At the r2SCAN+rVV10 level, a C atom (bonded to 3 H and In; one of 2 alike) of intact adsorbed InMe3 on fluorinated monoclinic HfO2(-111), with 18.3 F per nm² (coverage 0.76 per nm²) (remark: the surface is metastable, as it has a lower form; partly dissociated, with a bond stretched by over 18%; at best metastable, as a reacted form is lower; a bond of the surface opens) shows an internuclear distance of the carbon-hydrogen bond of 1.09 Å, an internuclear distance of the carbon-indium bond of 2.12 Å and a z − z(top heavy atom of the adsorbate-free surface) of 1.9 Å.

At the r2SCAN+rVV10 level, a C atom (bonded to H, 2 C and Pt, and to Zr of the surface) of intact adsorbed Pt(MeCp)Me3 on OH-terminated m-ZrO2(-111) (4.5 bridging OH nm⁻²) (coverage 0.75 per nm²) shows an internuclear distance of the carbon-hydrogen bond of 1.08 Å, a lower end of the C–C bond-length range of 1.43 Å, a maximum bond distance r_max(C–C) of 1.44 Å, an internuclear distance of the carbon-platinum bond of 2.33 Å, a r(C_ads–Zr_surf) of 2.87 Å and a z − z(top heavy atom of the adsorbate-free surface) of 1.2 Å.

According to r2SCAN+rVV10, a C atom (in a molecule with no bond to the surface; bonded to 3 H and C; one of 6 alike) of intact adsorbed Mo(NtBu)2(NMe2)2 on (101) surface of α-cristobalite SiO2 with a single-silanol density of 4.9 nm⁻² (coverage 0.61 per nm²) has an internuclear distance of the carbon-hydrogen bond of 1.09 Å, a d_C-C of 1.53 Å and a z − z(top heavy atom of the adsorbate-free surface) of 4.2 Å.

At the r2SCAN+rVV10 level, a C atom (bonded to H and 2 C; C-C 1.39 Å) of intact adsorbed pyridine on bare amorphous Al2O3 substrate (coverage 0.90 per nm²) (remark: one small patch, and a learned potential made the glass; a bond of the surface opens) shows an internuclear distance of the carbon-hydrogen bond of 1.08 Å and a z − z(top heavy atom of the adsorbate-free surface) of 2.9 Å.